First-principles data

Within PBE+U, strontium cobalt nickel oxide (Sr6Co3NiO12) (space group P1) is found to have a magnetic moment of 0.32 μB per atom. Within LAK, SbFeO3 (space group R3m) (+3% uniaxial deformation along [1-100]) is found to have a magnetic moment of 1.00 μB per atom. Within PBEsol, Fe3NiB2 (space group Fmm2) (+1.2% shear strain between [100] and [010]) is found to have a magnetic moment of 0.97 μB per atom. CeRu2Si2 (space group I4/mmm) (-2% biaxial strain in the (100) plane) was studied in PBE, where its magnetic moment equals 0.00 μB per atom.